Simulation summary

With r2SCAN+rVV10, we obtain for Hf0.5Zr0.5O2 (polar orthorhombic, No. 29) doped with Ca and W on 6.25% and 6.25% of the cation sites respectively (stress-free, Hf14Zr14Ca2W2O64 SQS supercell, one configuration) a mean Born effective charge of Ca of 2.57 e, a mean Born effective charge of Hf of 5.28 e, a mean Born effective charge of Zr of 5.36 e, a mean Born effective charge of W of 6.67 e and a mean Born effective charge of O of -2.61 e.

Calculations on polar Pca2₁ HfO2 containing Ca on 6.25% of cation sites together with compensating O-site vacancies on 3.12% of O sites ((001) film, 0% epitaxial strain, one Hf30Ca2O62 SQS supercell) with r2SCAN+rVV10 yield a mean Born effective charge of Ca of 2.54 e, a mean Born effective charge of Hf of 5.14 e and a mean Born effective charge of O of -2.57 e.

With r2SCAN+rVV10, we obtain for tetragonal (P42/nmc) ZrO2 with Ca on 3.12% of the cation sites, compensating vacancies on 1.56% of the O sites and uncompensated vacancies on 3.12% of the O sites (stress-free, one quasi-random Zr31CaO61 cell) a mean Born effective charge of Ca of 2.54 e, a mean Born effective charge of Zr of 5.32 e and a mean Born effective charge of O of -2.75 e.

Calculations on P21/c Hf0.5Zr0.5O2 with 3.12% of the cations replaced by Ca, charge-balanced by O vacancies at 1.56% site concentration (stress-free, Zr16Hf15CaO63 SQS supercell, one configuration) with r2SCAN+rVV10 yield a mean Born effective charge of Ca of 2.54 e, a mean Born effective charge of Hf of 5.15 e, a mean Born effective charge of Zr of 5.23 e and a mean Born effective charge of O of -2.59 e.

With r2SCAN+rVV10, we obtain for polar orthorhombic (Pca21) Hf0.5Zr0.5O2 with Ca on 3.12% of the cation sites and compensating vacancies on 1.56% of the O sites ((001) film at +2% biaxial strain, one quasi-random Zr16Hf15CaO63 cell) a mean Born effective charge of Ca of 2.53 e, a mean Born effective charge of Hf of 5.21 e, a mean Born effective charge of Zr of 5.29 e and a mean Born effective charge of O of -2.63 e.

Calculations on Ca:ZrO2, tetragonal P42/nmc, 3.12% cation-site substitution with 1.56% compensating and 1.56% additional uncompensated O-site vacancies (stress-free, Zr31CaO62 SQS supercell, one configuration) with r2SCAN+rVV10 yield a mean Born effective charge of Ca of 2.54 e, a mean Born effective charge of Zr of 5.37 e and a mean Born effective charge of O of -2.73 e.

Calculations on P21/c ZrO2 with 3.12% of the cations replaced by Ca, charge-balanced by O vacancies at 1.56% site concentration (film constrained in plane to the (001) net of the polar phase, biaxially strained by +1%, own lowest-energy orientation, alloy modeled by one Zr31CaO63 SQS) with r2SCAN+rVV10 yield a mean Born effective charge of Ca of 2.55 e, a mean Born effective charge of Zr of 5.26 e and a mean Born effective charge of O of -2.63 e.